crystal & system & method & remark & result \\
\hline
O-vacancy defect near the Al$_2$O$_3$–4H-SiC(0001) interface & 3.4 Å into the amorphous Al2O3 from interface 1, the Si face, (0001), of 4H-SiC against Al2O3, total charge +1, reaction: H in the O vacancy → the vacancy + H on a nearby anion & HISS + transition-state theory with a kT/h prefactor & one path at one site in one model; may include a change elsewhere in the stack; more than one step, with one saddle converged; not checked against measurements & decadic logarithm of the forward rate constant in 1/s, corrected for zero-point energy, at 125 °C -24.6; decadic logarithm of the forward rate constant in 1/s, corrected for zero-point energy, at 400 °C -9.1 \\
Si dangling bond (Ge, O, Si back bonds) near the interface in HfO$_2$/SiO$_2$/Si$_{0.5}$Ge$_{0.5}$(001) strained to match Si & 0.4 Å into the Si0.5Ge0.5 from interface 4, the lower (001) face of Si0.5Ge0.5 against SiO2, total charge -1, reaction: Si-H + H in a bond of the channel → bare Si + H2 & HSE06 + transition-state theory with a kT/h prefactor & one path at one site in one model; the bonds that change differ from those named; this method missed its lab check & decadic logarithm of the forward rate constant in 1/s, corrected for zero-point energy, at 125 °C -4.5; decadic logarithm of the forward rate constant in 1/s, corrected for zero-point energy, at 400 °C 2.8; log10 of the backward rate constant in s⁻¹, including ZPE correction, at 125 °C 5.7; log10 of the backward rate constant in s⁻¹, including ZPE correction, at 400 °C 8.8 \\
a Si dangling bond (backed by two N and one O) near the interface of Si4O5N2 on Si(001) & 1.9 Å into the amorphous Si4O5N2 from interface 1, total charge 0, reaction: Si-Cl + H2O → Si-OH + HCl & r2SCAN+rVV10 + transition-state theory with a kT/h prefactor & one path at one site in one model; more than one step, with one saddle converged; not checked against measurements & decadic logarithm of the forward rate constant in 1/s, corrected for zero-point energy, at 125 °C -8.5; decadic logarithm of the forward rate constant in 1/s, corrected for zero-point energy, at 400 °C 0.4; log10 of the backward rate constant in s⁻¹, including ZPE correction, at 125 °C -14.7; log10 of the backward rate constant in s⁻¹, including ZPE correction, at 400 °C -3.2 \\
regular O atom near the interface of amorphous SiO2 on rutile SnO2(101) & 0.8 Å into the amorphous SiO2 from interface 1, total charge +1, reaction: O-H → H on another O, sought towards the channel's middle & r2SCAN + transition-state theory with a kT/h prefactor & one path at one site in one model; a route with other bond changes is lower; not checked against measurements & decadic logarithm of the forward rate constant in 1/s, corrected for zero-point energy, at 125 °C -6.5; decadic logarithm of the forward rate constant in 1/s, corrected for zero-point energy, at 400 °C 1.6; log10 of the backward rate constant in s⁻¹, including ZPE correction, at 125 °C 2.8; log10 of the backward rate constant in s⁻¹, including ZPE correction, at 400 °C 7.2 \\
Si DB backed by three O atoms near the Si$_{0.75}$Ge$_{0.25}$(001)/SiO$_2$ interface, Si$_{0.75}$Ge$_{0.25}$ strained to Si & 3.6 Å into the amorphous SiO2 from interface 2, total charge 0, reaction: Si-H + H2S → Si-SH + H2 & HISS + transition-state theory with a kT/h prefactor & one path at one site in one model; not checked against measurements & decadic logarithm of the forward rate constant in 1/s, corrected for zero-point energy, at 125 °C -11.5; decadic logarithm of the forward rate constant in 1/s, corrected for zero-point energy, at 400 °C -1.3 \\
oxygen vacancy near the GeO$_2$/Ge(001) interface & 2.1 Å into the amorphous GeO2 from interface 1, total charge 0, reaction: Ge-Ge + HF → Ge-F + H-Ge & HISS + transition-state theory with a kT/h prefactor & one path at one site in one model; the reactants have a lower arrangement; not checked against measurements & decadic logarithm of the forward rate constant in 1/s, corrected for zero-point energy, at 125 °C -14.9; decadic logarithm of the forward rate constant in 1/s, corrected for zero-point energy, at 400 °C -3.3 \\
an In dangling bond (backed by two As and one O) near the interface of Al2O3 on In-terminated InAs(001) & 0.7 Å into the InAs from interface 2, the lower cation-terminated (001) face of InAs against Al2O3, total charge 0, reaction: In• + NH3 → In-NH2 + H & HISS + transition-state theory with a kT/h prefactor & one path at one site in one model; the released atom ends up bonded, not free; more than one step, with one saddle converged; a carrier stays in the bands, so the reacting atoms have another charge; not checked against measurements & decadic logarithm of the forward rate constant in 1/s, corrected for zero-point energy, at 125 °C -13.5; decadic logarithm of the forward rate constant in 1/s, corrected for zero-point energy, at 400 °C -2.5; log10 of the backward rate constant in s⁻¹, including ZPE correction, at 125 °C 0.6; log10 of the backward rate constant in s⁻¹, including ZPE correction, at 400 °C 5.9 \\
V_O near the interface of SiO$_2$ on Si$_{0.5}$Ge$_{0.5}$(001), Si$_{0.5}$Ge$_{0.5}$ lattice-matched in plane to Si & 2.0 Å into the amorphous SiO2 from interface 1, total charge 0, reaction: Si-Si + HF → Si-F + H-Si & r2SCAN+rVV10 + transition-state theory with a kT/h prefactor & one path at one site in one model; an end point may not be fully relaxed; more than one step, with one saddle converged; not checked against measurements & decadic logarithm of the forward rate constant in 1/s, corrected for zero-point energy, at 125 °C 1.4; decadic logarithm of the forward rate constant in 1/s, corrected for zero-point energy, at 400 °C 6.3 \\
an O vacancy near the interface of SiO2 on Ge(001) & 0.5 Å into the amorphous SiO2 from interface 1, total charge +1, reaction: Si-H-Ge → Si-Ge + H on a nearby anion & HISS + transition-state theory with a kT/h prefactor & one path at one site in one model; not checked against measurements & decadic logarithm of the forward rate constant in 1/s, corrected for zero-point energy, at 125 °C -10.7; decadic logarithm of the forward rate constant in 1/s, corrected for zero-point energy, at 400 °C -0.8 \\
near-interface O vacancy in interface model 3 of SiO$_2$ on Si(001) & 5.7 Å into the amorphous SiO2 from interface 1, total charge +1, reaction: Si-H-Si → Si-Si + H on a nearby anion & r2SCAN + transition-state theory with a kT/h prefactor & one path at one site in one model; not checked against measurements & decadic logarithm of the forward rate constant in 1/s, corrected for zero-point energy, at 125 °C -18.0; decadic logarithm of the forward rate constant in 1/s, corrected for zero-point energy, at 400 °C -5.1; log10 of the backward rate constant in s⁻¹, including ZPE correction, at 125 °C -7.6; log10 of the backward rate constant in s⁻¹, including ZPE correction, at 400 °C 1.0 \\
a regular Si-N bond near the interface of Si3N4 on the polar faces of Al0.25Ga0.75N & 1.1 Å into the amorphous Si3N4 from interface 2, the N face, (000-1), of Al0.25Ga0.75N against Si3N4, total charge 0, reaction: Si-N + H2O → Si-OH + H-N & HISS + transition-state theory with a kT/h prefactor & one path at one site in one model; the bonds that change differ from those named; an end point may not be fully relaxed; may include a change elsewhere in the stack; more than one step, with one saddle converged; not checked against measurements & decadic logarithm of the forward rate constant in 1/s, corrected for zero-point energy, at 125 °C -11.0; decadic logarithm of the forward rate constant in 1/s, corrected for zero-point energy, at 400 °C -1.0 \\
N3≡Ga• dangling bond near the Al$_2$SiO$_5$/GaN(0001) interface & 0.9 Å into the GaN from interface 1, the Ga face, (0001), of GaN against Al2SiO5, total charge 0, reaction: Ga-H + H′2 → Ga-H′ + HH′ & r2SCAN + transition-state theory with a kT/h prefactor & one path at one site in one model; not checked against measurements & decadic logarithm of the forward rate constant in 1/s, corrected for zero-point energy, at 125 °C 1.7; decadic logarithm of the forward rate constant in 1/s, corrected for zero-point energy, at 400 °C 6.5; log10 of the backward rate constant in s⁻¹, including ZPE correction, at 125 °C 5.3; log10 of the backward rate constant in s⁻¹, including ZPE correction, at 400 °C 8.7 \\
N_3≡Si• centre close to the SiO$_2$/Si$_3$N$_4$ interface & 6.8 Å into the amorphous Si3N4 from interface 1, total charge 0, reaction: Si-H → bare Si + H on a nearby anion & RPBE + transition-state theory with a kT/h prefactor & one path at one site in one model; not checked against measurements & decadic logarithm of the forward rate constant in 1/s, corrected for zero-point energy, at 125 °C -17.2; decadic logarithm of the forward rate constant in 1/s, corrected for zero-point energy, at 400 °C -4.6; log10 of the backward rate constant in s⁻¹, including ZPE correction, at 125 °C 6.7; log10 of the backward rate constant in s⁻¹, including ZPE correction, at 400 °C 9.5 \\
regular Si-O bond in the near-interface region of SiO$_2$ on the polar surfaces of GaN & 1.4 Å into the amorphous SiO2 from interface 2, the N face, (000-1), of GaN against SiO2, total charge 0, reaction: Si-O + H2 → Si-H + H-O & RPBE + transition-state theory with a kT/h prefactor & one path at one site in one model; the bonds that change differ from those named; may include a change elsewhere in the stack; not checked against measurements & decadic logarithm of the forward rate constant in 1/s, corrected for zero-point energy, at 125 °C -25.4; decadic logarithm of the forward rate constant in 1/s, corrected for zero-point energy, at 400 °C -9.5; log10 of the backward rate constant in s⁻¹, including ZPE correction, at 125 °C -2.3; log10 of the backward rate constant in s⁻¹, including ZPE correction, at 400 °C 4.2 \\